Crystal & Symmetry & Method & Result \\
\hline
MgPd$_2$Zn$_5$ & Pbam, no. 55 & r2SCAN meta-GGA & states at the Fermi level 0.28 per eV per atom \\
monoclinic Ag$_3$VO$_4$ & - & r2SCAN meta-GGA & bulk modulus 71 GPa \\
RbNa2Au3As2 & R-3m & r²SCAN+rVV10 & energy above hull 0.0 meV/atom; cohesive energy 3.06 eV/atom; density 7.53 g/cm³; formation energy with spin-orbit coupling -0.480 eV/atom \\
AgN2HO6 & C2/c & r²SCAN+rVV10 & electron density of states mass 12 m_e; effective density of conduction states at 300 K 1e+21 per cm³; distance to the next conduction band 0.00 eV; hole mass 3.2 m_e; hole density of states mass 6.3 m_e; effective density of valence states at 300 K 3.9e+20 per cm³ \\
NaBaCrH6 & F-43m & r2SCAN meta-GGA & mean spins with what they induce (Cr) 3 μB \\
Ni9CuSi2 & P4/mmm & r2SCAN meta-GGA & log moment slope with log volume 1.32; hydrostatic bulk modulus 226 GPa \\
Tl$_2$TiBrCl$_5$ & I4mm, no. 107 & r²SCAN+rVV10 & distance to the next valence band 0.04 eV \\
MgTiIrCu & F$\bar{4}$3m, no. 216 & r2SCAN meta-GGA & colour CIELAB (L*) 76; colour CIELAB (a*) 0.00; colour CIELAB (b*) 6; colour CIELAB (C*) 6 \\